Rh on Al's site in Ta2AlC (P63/mmc) was studied in optB86b-vdW on r2SCAN geometries (remark: not checked against measurements), where its dissolution energy of Rh with elemental bulk Rh and Al as reference states equals 0.36 eV. Within DFT (r2SCAN), Ir-site La (LaIr) in iridium(IV) oxide (#136) (remark: not checked against measurements) is found to have a dissolution energy of La with elemental bulk La and Ir as reference states of -3.66 eV. Within RPBE on r2SCAN geometries, Re on Ti's site in Ti2AlN (P63/mmc) (remark: not checked against measurements) is found to have a dissolution energy of Re with elemental bulk Re and Ti as reference states of 2.26 eV. Within PBEsol on r2SCAN geometries, Ca on Zr's site in ZrB2 (P6/mmm) (remark: not checked against measurements; may not be converged with the cell's size) is found to have a dissolution energy of Ca with elemental bulk Ca and Zr as reference states of 2.68 eV. An interstitial C atom (C_i) in niobium disilicide (#180) (C at the most stable site, with 4 Si neighbors, diamond reference) was studied in RPBE on rescaled r2SCAN geometries (remark: not checked against measurements), where its E_sol (no ZPE) equals 2.78 eV. Within optB86b-vdW on r2SCAN geometries, Cr on Ti's site in TiSi (Pnma) (remark: not checked against measurements) is found to have a dissolution energy of Cr with elemental bulk Cr and Ti as reference states of 1.83 eV. Within PBEsol on r2SCAN geometries, Ni-site La (LaNi) in dinickel silicide (#62) (lowest of the nonequivalent sites, elemental-reference or zero-vacancy-energy bounds for the rich limits, equilibrium with other compounds disregarded) (remark: not checked against measurements) is found to have a heat of solution of bulk lanthanum at the Ni-rich limit of 4.40 eV and a heat of solution of bulk lanthanum at the Si-rich limit of 3.46 eV. Within optB86b-vdW on r2SCAN geometries, Nb-site Bi (BiNb) in niobium trialuminide (#139) (remark: not checked against measurements) is found to have a dissolution energy of Bi with elemental bulk Bi and Nb as reference states of 5.54 eV. Within optB86b-vdW on r2SCAN geometries, Ge on Si's site in Pd2Si (P-62m) (the lowest of the inequivalent sites) (remark: not checked against measurements) is found to have a dissolution energy of Ge with elemental bulk Ge and Si as reference states of 0.35 eV. An interstitial Cl atom (Cl_i) in ditantalum carbide (#164) (minimum-energy configuration, Cl uptake from Cl2 gas) was studied in r2SCAN+rVV10 on rescaled r2SCAN geometries (remark: not checked against measurements; the lowest interstitial has a host atom off its site, which may take a high barrier to reach; in the undisturbed crystal it would dissolve less, bind to vacancies more strongly and perhaps move faster), where its E_sol (no ZPE) equals 4.49 eV and its ZPE-corrected solution energy (ZPE from r2SCAN) equals 4.54 eV. B-site Ge (GeB) in titanium diboride (#191) was studied in RPBE on r2SCAN geometries (remark: not checked against measurements; may not be converged with the cell's size), where its dissolution energy of Ge with elemental bulk Ge and B as reference states equals 4.43 eV. Within RPBE on r2SCAN geometries, W-site Si (SiW) in ditungsten nitride (#141) (remark: not checked against measurements; the host's order may not be its lowest) is found to have a dissolution energy of Si with elemental bulk Si and W as reference states of 0.10 eV.